ωB97M-V//ωB97X-D3(BJ) predicts that an intermediate of the gas-phase ligand exchange Ti(N(CH3)2)4 + AlH3 → TiH(N(CH3)2)3 + AlH2(N(CH3)2) (singlet state, old and new bonds both present) (remark: not checked against measurements) has an enthalpy relative to the separated reactants at 298 K of -137.1 kJ mol⁻¹.
r2SCAN+rVV10 predicts that α-cristobalite SiO2(101) with 4.9 single silanols per nm², after adsorbing 4.9 HCl per nm² (1.63 nm² cell) (remark: from a provisional projection) has a Cl-H ICOHP (avg.), added Cl attached to 1 H of -6.91 eV and an average Cl–H ICOBI of added Cl atoms coordinated to 1 H of 0.76.
r2SCAN gives Cu replacing Al at the coincidence heterointerface of RuAl(110) and the Ti-terminated (111) face of TiN (optimal segregation site, A = 1.64 nm² per solute, coincidence lattice of 13:21 surface meshes, azimuthal rotation 11.3°, TiN strained by 1.7% and -1.2%) (remark: an idealized interface, with no sites tried inside the TiN) a Voronoi volume of the Cu solute of 14.2 Å^3.
DD-PBE0 on r2SCAN geometries predicts that an excess Ir atom in non-crystalline Al2O3 (most stable site in each amorphous cell, cell-averaged) (remark: not checked against measurements; a learned potential made the glass) has an E(+2/+3) - E_VBM of 2.81 eV, an E(+1/+2) - E_VBM of 3.50 eV and an E(-1/+1) - E_VBM of 4.66 eV.
r2SCAN ΔSCF on r2SCAN+rVV10 geometries gives an N atom (in C8H25N4Sn; bonded to 2 C and Sn, and to Hf of the surface; one of 2 alike) of reacted Sn(NMe2)4 (turned into C8H25N4Sn (with H from the slab, on Hf and O)) on hydroxylated monoclinic HfO2(-111), with 2.3 terminal OH and 2.3 bridging OH per nm² (coverage 0.76 per nm²) (remark: not checked against measurements; other products may be lower) a nitrogen 1s binding energy minus that of nitrogen bonded to 2 carbon atoms and one tin atom in gaseous Sn(NMe2)4 of -0.02 eV, a N 1s XPS binding energy shift due to initial-state effects, relative to N attached to 2 C and Sn in tetrakis(dimethylamino)tin (TDMASn) vapor of 1.26 eV and a final-state (screening) part of the N 1s shift (relative to N bonded to 2 C and Sn in gaseous Sn(NMe2)4) of -1.28 eV.
ωB97M-V/C-PCM//B3LYP-D4 predicts that the transformation of CH3COOH + Si(OH)2(OSiH3)2 into Si(OH)2(OSiH3)(OC(O)(CH3)) + SiH3(OH) with H2O as the solvent (1 mol dm⁻³ in pure water, undissociated forms, no explicit solvent) (remark: checked against only a few measurements) has a ΔrG(25 °C) of 29.0 kJ mol⁻¹.
PBEsol on HSE06 geometries predicts that the model's 35 Si atoms bonded to four O in the amorphous SiO2 in a stack of a-ZrO2-coated a-SiO2 (remark: atoms' shifts narrowly missed their lab check; one small model of the interface; the frozen core made Si's shifts 12% too large in test molecules) has an average initial-state binding-energy shift ΔEB of the Si 2p level from its mean in the interior of the amorphous SiO2 of -0.03 eV, a lowest value of the initial-state Si 2p core-level shift (CLS) with the mean line inside the a-SiO2 layer taken as zero of -0.56 eV and a maximum initial-state Si 2p core-level shift relative to the mean line inside the amorphous SiO2 of 0.47 eV.
ωB97X-D3(BJ) gives gaseous Sb(SH) (name: (sulfanyl)antimony) a net atomic charge of antimony in the Hirshfeld scheme of 0.11 e, a Hirshfeld (stockholder) charge of the sulphanyl (SH) ligand of -0.11 e, an integrated spin density on the Sb atom (Hirshfeld partitioning) of 1.80 and a Hirshfeld spin population on the sulfanyl ligand of 0.20.
r2SCAN gives an O atom (bonded to 1 Ga and 2 Zn; 3.61 Å from the defect) at an O vacancy holding two H (charge +2; as one H on metal and a hydroxyl; the missing O was bonded to 1 In, 1 Ga and 1 Zn; nearest metals Ga at 1.6 Å, Zn at 2.0 Å, Zn at 3.0 Å, In at 3.0 Å and In at 3.6 Å) in amorphous InGaZnO4 of low density (5.24 g/cm³) (remark: such values missed their lab check; a learned potential made the glass; the sign means little, as η is near 1) a ¹⁷O NMR quadrupolar coupling parameter C_Q of 4.59 MHz and a η (EFG) of 0.92.
RPBE ΔSCF on r2SCAN+rVV10 geometries predicts that a surface Co atom (bonded to 7 Si, and to Cl of the adsorbate; 0.5 Å below the adsorbate-free surface's top heavy atom) beside reacted SiH3Cl (split into SiH3 (on Co and Si) and Cl (on Co and Si)) on CoSi2(111) without adsorbates, its outer trilayer consisting of one Co plane between two Si planes (adsorbed at a surface density of 0.91 × 10¹⁴ per cm²) (remark: its lab check passed, but had no case like this; other products may be lower) has a ΔBE(Co 2p3/2) vs. the substrate peak of -0.32 eV.
PBEsol on rescaled r2SCAN geometries predicts that an unsupported nanowire of diameter 0.94 nm with its axis along [111], made of molybdenum (space group Im-3m, #229) (12 atoms in one repeat length) (remark: not checked against measurements) has an E − E_bulk per atom at 0 K of 1.400 eV/atom and an energy relative to bulk, normalised to the nominal surface area (T = 0 K) of 3.40 J/m².
r2SCAN ΔSCF on HSE06 geometries predicts that an N atom (bonded to 1 N at 1.61 Å and 3 Si at 1.74 to 1.99 Å; 1.6 Å from the defect's centre; 4.7 Å into the amorphous Si3N4 from the interface at the metal face (0001) of Al0.25Ga0.75N) at an N dangling bond (backed by two Si) (charge +1; 3.5 Å into the amorphous Si3N4 from the interface at the metal face (0001) of Al0.25Ga0.75N) in a stack of Si3N4 on the polar faces of Al0.25Ga0.75N (remark: atoms' shifts narrowly missed their lab check; one small model of the interface; includes this model's interface dipole) has a N 1s BE shift (reference: mean line position inside defect-free Al0.25Ga0.75N) of 2.91 eV.
PBE0-D3(BJ)//ωB97X-D3(BJ) predicts that the electron-induced dipolar dissociation of gaseous TeHF into H⁻ and TeF⁺ (remark: not checked against measurements) has a thermodynamic threshold energy at 0 K of 11.13 eV.
HSE06 gives V_O + F near the interface of a-Al2O3 on a-SiO2 (0.6 angstroms inside the Al2O3 (amorphous) from interface 1) (remark: one site in one model; a lower structure may be missing; includes a wider rearrangement of the stack; an unsure charge correction; not checked against measurements) an energy to release F to an interstitial site 4.7 Å into amorphous SiO2, Fermi level at the VBM of amorphous Al2O3 of 2.41 eV.
CCSD(T)//ωB97X-D3(BJ) gives V–S bond cleavage on electron attachment to gas-phase VS giving S⁻ and neutral V (remark: not checked against measurements; some of this molecule's thresholds have a large triples correction; a ground state's spin is unsure) a thermodynamic threshold energy at 0 K of 2.32 eV.
PBE0-D3(BJ) gives the gas-phase reaction AsH2Ph → AsH + C6H6 (remark: not checked against measurements) an enthalpy of reaction at 298 K of 127.1 kJ mol⁻¹ and a ΔS_rxn at 298 K and 1 bar of 124 J/(mol K).